Task: estimate the ωB97M-V//ωB97X-D3(BJ) result for dissociative electron capture by Li(OH) in the gas phase to form Li⁻ and OH (remark: not checked against measurements).
Answer: thermochemical threshold energy at 0 K 3.92 eV

Q: What does B2GP-PLYP-D3(BJ)//ωB97X-D3(BJ) give for the gas-phase dissociative electron attachment e⁻ + SnMe3(vinyl) → SnMe2(vinyl) + CH3⁻ (remark: not checked against measurements)?
A: The thermochemical threshold energy at 0 K is 2.95 eV.